SrPtH$_{4}$ (001) [Immm], t$_{film}$ = 3.5 Å by DFT (PBEsol) -> E$_{vac}$ − E$_{CBM}$ 4.18 eV
RbNaHg2Br6 [R-3], (11-20) surface, 14.2 Å film by HSE06 hybrid DFT (remark: doubtful: the cells may differ in a second way, such as a distortion that only some of them made, so their differences needn't come from the stated change) -> E$_{vac}$ − E$_{CBM}$ 3.99 eV
SrTiF$_{6}$, (110)-oriented slab, ≈9-Å-thick layer with the outermost F substituted by Cl, indices in the ordered crystal's lattice basis by HSE06 hybrid DFT -> E$_{vac}$ − E$_{CBM}$ 4.65 eV
Ag$_{2}$TeCl$_{6}$ [R$\bar{3}$], isolated sheet, layer count 2 by MGGAC -> E$_{vac}$ − E$_{CBM}$ 4.40 eV
LaTlSSe (11$\bar{2}$0) [R3m], t$_{film}$ = 8.6 Å by DFT (PBEsol) -> E$_{vac}$ − E$_{CBM}$ 2.55 eV
TiGeTe$_{4}$ [Cmc2$_{1}$], isolated sheet, 1L nanosheet by HISS+SOC -> E$_{vac}$ − E$_{CBM}$ 3.92 eV
Mg2Sc2MnS6, (110) film, about 10 Å thick (on the ordered crystal's own axes), with Te for the outermost S by HSE06 hybrid DFT -> E$_{vac}$ − E$_{CBM}$ 3.96 eV
WTiO$_{4}$ (010) [P2$_{1}$2$_{1}$2], t$_{film}$ = 9.9 Å by DFT (PBEsol) -> E$_{vac}$ − E$_{CBM}$ 4.72 eV